Simulation summary

| crystal | symmetry | case | theory | remark | highest-frequency Γ mode without LO–TO splitting [cm-1] |
|---|---|---|---|---|---|
| Ti2PtS4Se2 | No. 156 | on the lattice of Hf2PtS4Se2 | rVV10 | without LO-TO splitting | 298 |
| NaCl-type ScSe | - | -1% biaxial strain in the (001) plane | r²SCAN | without LO-TO splitting | 254 |
| PtGaGe | No. 216 | - | GGA-PBEsol | without LO-TO splitting | 166 |
| ordered SrHg2Al0.5In0.5Si | No. 5 | - | PET-MAD-S 1.6 (machine-learned potential) | without LO-TO splitting | 303 |
| ordered Cs0.5K0.5Br0.5I0.5 | No. 160 | +2% uniaxial strain along [0001], other dimensions held | r²SCAN | without LO-TO splitting | 110 |
| YSc2GaN4 | No. 65 | -2.4% biaxial strain in the (001) plane | r²SCAN | without LO-TO splitting | 649 |
| Cd2GaBiO6 | No. 146 | on the lattice of Cd2AlBiO6 | PBE0+SOC | without LO-TO splitting | 717 |
| KAg2SbSe3S | Cm | - | r²SCAN | doubtful: it relaxed to a cell whose proportions differ from the given one's by over 8%; without LO-TO splitting | 355 |
| ordered In0.4Ga0.6As0.4Sb0.6 | No. 160 | +0.5% biaxial strain in the (10-10) plane | PET-OMAD-S (machine-learned potential) | without LO-TO splitting | 238 |
| ScCo2Pb | No. 225 | - | LDA | without LO-TO splitting | 250 |
| InGaSTe2 | Cc | -1.5% biaxial strain in the (001) plane | r²SCAN+D3(BJ)-ATM | without LO-TO splitting | 375 |
| HfSn2 | No. 140 | - | PET-MAD-S 1.6 (machine-learned potential) | without LO-TO splitting | 196 |
| Cd5HgS6 | No. 157 | - | r²SCAN | without LO-TO splitting | 294 |
| La3Zn2Ga | No. 123 | -0.75% biaxial strain in the (100) plane | HSE | without LO-TO splitting | 120 |
| Sn3S5Se | No. 8 | - | HSE06+D3(BJ) | without LO-TO splitting | 347 |
| RuAl2 | No. 139 | - | vdW-DF2 | without LO-TO splitting | 413 |